Calculated properties

Task: estimate the PBEsol ΔSCF on r2SCAN+rVV10 geometries result for a surface Zr atom (bonded to 6 O, and to As of the adsorbate; 1.6 Å below the adsorbate-free surface's top heavy atom) beside intact adsorbed AsH3 on hydroxylated (-111) face of monoclinic-phase ZrO2 bearing 4.5 bridging OH groups per square nanometer (adsorbed at an areal density of 0.75/nm²) (remark: its lab check passed, but had no case like this; less sure for a transition metal in a compound).
Answer: Zr 3d5/2 binding energy shift relative to the substrate peak -0.24 eV

Q: What does RPBE ΔSCF on r2SCAN+rVV10 geometries give for a Zr atom (bonded to 4 N, and to N of the surface) of intact adsorbed Zr(NEtMe)4 on distorted form of the adsorbate-free c-TaN(100) surface (adsorbed at an areal density of 0.65/nm²) (remark: not checked against measurements; the thin slab distorts; the surface is metastable, as it has a lower form; the slab is probably too thin, so it may be 0.4 eV off; less sure for a transition metal in a compound)?
A: The core-level Zr 3d5/2 binding-energy shift (relative to Zr bonded to 4 N in gaseous Zr(NEtMe)4, after adding the adsorbate-free surface's work function) is -1.38 eV.

Q: What does r2SCAN ΔSCF on r2SCAN+rVV10 geometries give for a Zr atom (in C7H11NZr; bonded to N and 5 C, and to 3 O of the surface) of the adsorbed product of the step O-H* + O-Zr(C5H5)(NMe2)2* → (O)2Zr(C5H5)(NMe2)* + HNMe2 (earlier: ZrCp(NMe2)3 binds at O-H and loses NMe2 as HNMe2) on hydroxyl-terminated α-Al2O3(0001) at a bridging OH coverage of 15.3 nm⁻² (adsorbed at an areal density of 0.73/nm²) (remark: not checked against measurements; the product may have lower forms; less sure for a transition metal in a compound)?
A: The ΔEB Zr 3d5/2 relative to ZrCp(NMe2)3 in the gas phase, Zr with 3 N and 5 C neighbours is 0.03 eV, the initial-state part of the Zr 3d5/2 shift (relative to Zr bonded to 3 N and 5 C in gaseous ZrCp(NMe2)3) is 0.53 eV and the final-state (screening) part of the Zr 3d5/2 shift (relative to Zr bonded to 3 N and 5 C in gaseous ZrCp(NMe2)3) is -0.50 eV.

Task: estimate the HSE06 ΔSCF on r2SCAN+rVV10 geometries result for a Zr atom (bonded to 4 Cl, and to 2 O of the surface) of intact adsorbed ZrCl4 on AlN(10-10), with one OH on each top Al and one H on each top N (coverage 1.08 per nm²) (remark: not checked against measurements; the surface is metastable, as it has a lower form; less sure for a transition metal in a compound).
Answer: Zr 3d5/2 CLS relative to Zr coordinated to 4 Cl in an isolated ZrCl4 molecule -2.15 eV

Q: What does PBEsol ΔSCF on r2SCAN+rVV10 geometries give for a Zr atom (bonded to 4 N, and to 2 Ru of the surface) of intact adsorbed Zr(NEtMe)4 on pristine ruthenium (0001) substrate (adsorbed at an areal density of 0.63/nm²) (remark: not checked against measurements; less sure for a transition metal in a compound)?
A: The core-level Zr 3d5/2 binding-energy shift (relative to Zr bonded to 4 N in gaseous Zr(NEtMe)4, after adding the adsorbate-free surface's work function) is 0.07 eV.

Q: What does r2SCAN ΔSCF on r2SCAN+rVV10 geometries give for a Zr atom (in C6H16N2Zr; bonded to 2 N, and to 2 O of the surface) of the adsorbed product of the step O-H* + O-Zr(NEtMe)3* → (O)2Zr(NEtMe)2* + HNEtMe (earlier: Zr(NEtMe)4 binds at O-H and loses NEtMe as HNEtMe) on amorphous InGaZnO4 bearing 6.9 OH groups per square nanometer (adsorbed at an areal density of 0.86/nm²) (remark: not checked against measurements; one small patch, and a learned potential made the glass; the surface is metastable, as it has a lower form; the product may have lower forms; less sure for a transition metal in a compound)?
A: The core-level Zr 3d5/2 binding-energy shift (relative to Zr bonded to 4 N in gaseous Zr(NEtMe)4) is 0.07 eV, the initial-state part of the Zr 3d5/2 shift (relative to Zr bonded to 4 N in gaseous Zr(NEtMe)4) is 0.53 eV and the final-state (screening) part of the Zr 3d5/2 shift (relative to Zr bonded to 4 N in gaseous Zr(NEtMe)4) is -0.46 eV.